Calculated properties

r2SCAN+U and HSE06 predicts that CaMn(SeO4)2 (I-4m2) has a max. thickness-shear k² of 4.7 %, a highest e31,f under substrate clamping of 0.53 C/m² and an energy harvesting figure of merit in the optimum orientation of 3.1 GPa. DFT-r2SCAN predicts that Al2BeN4Si (I-42m, No. 121) has a single-axis rms displacement u_rms (Be, 298 K) of 0.070 Å, a single-axis rms displacement u_rms (Al, 298 K) of 0.053 Å, a single-axis rms displacement u_rms (Si, 298 K) of 0.050 Å and a single-axis rms displacement u_rms (N, 298 K) of 0.056 Å. DFT-r2SCAN gives O6SbScTa (P4_2nm, No. 102) (remark: has imaginary modes; without LO-TO splitting) a maximum zone-center phonon frequency (no LO-TO splitting) of 766 1/cm. r2SCAN with spin–orbit coupling predicts that rock-salt LaSb (Fm-3m) (remark: The undoped crystal's own electrons and holes change the coefficient by 10 μV/K or more up to 10²⁰ per cm³ at 300 K, up to 10²⁰ at 600 K and up to 10²⁰ at 900 K, and the second set's often at heavier doping and lower temperature too. Those values, of which some even have their sign reversed, hang on the overlap, and on giving electrons and holes the same relaxation time. r2SCAN can close a real gap. HSE06 gives these bands no gap) has a S (undoped, τ ∝ 1/DOS, 300 K) of -7 μV/K, a S (undoped, τ ∝ 1/DOS, 600 K) of -13 μV/K and a S (undoped, τ ∝ 1/DOS, 900 K) of -19 μV/K. DFT-r2SCAN gives FGeSr (R-3m, No. 166) a mean on-site interatomic force constant (IFC) for Sr of 93 N/m, a mean on-site interatomic force constant (IFC) for Ge of 126 N/m and a mean on-site interatomic force constant (IFC) for F of 63 N/m. r2SCAN+U gives Ba3FeO7Sb (I4mm, No. 107) (600 K) a lattice contribution to the thermal conductivity along a within one grain of size 100 nm of 2.8 W/(m K), a grain-interior phonon thermal conductivity parallel to b at 100 nm grain size of 2.8 W/(m K) and a lattice thermal conductivity along the c axis within a single 100 nm grain of 0.90 W/(m K). r2SCAN with spin–orbit coupling gives electrons in the conduction band of Ag2Ga2SSe3 (C2, No. 5) a S (600 K, doping 1e+18 cm⁻³) of -324 μV/K, a S (600 K, doping 1e+19 cm⁻³) of -148 μV/K and a S (600 K, doping 1e+20 cm⁻³) of -47 μV/K. DFT-r2SCAN predicts that AgMgRhF6 (P-31c) (at 600 K) has a frequency below which phonons contribute 50% of κL of 51 1/cm and a frequency below which phonons contribute 90% of κL of 218 1/cm.